Simulation summary

| compound | symmetry | system | theory | substitution energy [eV] |
|---|---|---|---|---|
| Cu3AsSe4 | P-43m | P_Se, 1 of 16 replaced | MACE-MPA-0 (machine-learned potential) | 0.35 |